Crystal; Case; Functional; Remark; Result
a-InGaZnO₄ (cooling rate 3 K/ps); "O atom (bonded to 2 Ga and 1 Zn; 2.80 Å from the defect) at interstitial H (charge -1; as H on metal; nearest metals In at 1.7 Å, Zn at 2.5 Å, Ga at 2.7 Å, Ga at 2.7 Å and Ga at 3.6 Å)"; r2SCAN; "such values missed their lab check; a learned potential made the glass; usually not the lowest form at this charge; includes a lasting rearrangement of the glass"; "¹⁷O quadrupolar coupling constant C_Q 4.71 MHz; EFG asymmetry parameter η 0.28"
amorphous In-Ga-Zn oxide (In:Ga:Zn = 2:3:1); O atom (bonded to 1 In and 2 Ga at 1.85 to 2.09 Å), defect-free, quenched sample 2; r2SCAN; "such values missed their lab check; a learned potential made the glass"; "¹⁷O quadrupolar coupling constant C_Q 5.04 MHz; EFG asymmetry parameter η 0.27"
Ga₂O₃ in the amorphous phase; "O atom (bonded to 3 Ga; 3.76 Å from the defect) at an O vacancy holding one H (charge +1; as H on metal; the missing O was bonded to 4 Ga; nearest metals Ga at 1.8 Å, Ga at 2.1 Å, Ga at 2.2 Å, Ga at 2.3 Å and Ga at 3.4 Å)"; HSE06 on r2SCAN geometries; "such values missed their lab check; a learned potential made the glass"; ¹⁷O quadrupolar coupling constant C_Q 5.86 MHz
In-Ga-O in the amorphous phase (In:Ga at. ratio 1:1); "O atom (bonded to 3 In and 1 Ga; 3.64 Å from the defect) at interstitial H (charge -1; as H on metal; nearest metals Ga at 1.7 Å, In at 2.0 Å, In at 2.7 Å, Ga at 3.0 Å and In at 3.6 Å)"; HSE06 on r2SCAN geometries; "such values missed their lab check; a learned potential made the glass; usually not the lowest form at this charge"; ¹⁷O quadrupolar coupling constant C_Q -2.71 MHz